Computed values

We ran HISS on a substitutional fluorine impurity (F_O) in amorphous InGaZnO4 (remark: a learned potential made the glass; not checked against measurements; a lower hop is often missed; one hop doesn't show how mobile it is; the sites that gave a value needn't be typical) and found that its σ(Em,min) over sites, F single hop, q = +1 is 0.57 eV.
We ran DD-PBE0 on an O vacancy holding one H in amorphous In-Hf-Zn oxide (In:Hf:Zn = 3:1:2) (remark: a learned potential made the glass; not checked against measurements) and found that its standard deviation over sites of the lowest single-hop barrier, charge +1, from H on metal to a hydroxyl is 0.29 eV and its spread (1σ) over sites in the smallest single-hop diffusion barrier of H among the cations, charge state +1 is 0.52 eV.
We ran r2SCAN on H interstitial in amorphous In-Ga-Sn-O (In:Ga:Sn = 1:1:1) (remark: a learned potential made the glass; not checked against measurements) and found that its standard deviation among sites of the lowest single-hop oxygen-to-oxygen proton hopping barrier, charge state +1 is 0.26 eV.
When F on O's site in amorphous In-Ga-Zn oxide (In:Ga:Zn = 2:3:1) is calculated with r2SCAN (remark: a learned potential made the glass; not checked against measurements; a lower hop is often missed; one hop doesn't show how mobile it is), the σ(Em,min) over sites, F single hop, q = +1 is 0.60 eV.
When chlorine substituting for oxygen in amorphous indium zinc oxide with In:Zn = 1:5 is calculated with DD-PBE0 (remark: a learned potential made the glass; not checked against measurements; a lower hop is often missed; one hop doesn't show how mobile it is; the sites that gave a value needn't be typical), the σ(Em,min) over sites, Cl single hop, q = +1 is 0.79 eV.
We ran HSE06 on O interstitial in amorphous In-Ga-Zn-O (In:Ga:Zn = 2:1:2) (remark: a learned potential made the glass; not checked against measurements; it may sooner change its charge at some sites; a lower hop is often missed) and found that its standard deviation over sites of the lowest single-hop barrier (charge -2, the spare oxide ion moves on) is 0.25 eV.
When single hydrogen atom at an oxygen vacancy site in amorphous Al-Sn-Zn oxide, cation ratio Al:Sn:Zn = 1:2:4 is calculated with HISS (remark: a learned potential made the glass; not checked against measurements), the standard deviation over sites of the lowest single-hop barrier, charge +1, from H on metal to a hydroxyl is 0.41 eV and the spread (1σ) over sites in the smallest single-hop diffusion barrier of H among the cations, charge state +1 is 0.69 eV.
We ran r2SCAN on interstitial Cl in amorphous In-Ga-Zn oxide (In:Ga:Zn = 1:2:1) (remark: a learned potential made the glass; not checked against measurements; a lower hop is often missed; one hop doesn't show how mobile it is) and found that its σ(Em,min) over sites, Cl single hop, q = -1 is 0.92 eV.